Calculated properties

Nb4GaGeC2 (P-6m2); r2SCAN meta-GGA; L* (CIELAB colour): 74; colour parameter a*: 3; b*: -3; chroma in the CIE L*a*b* colour space: 4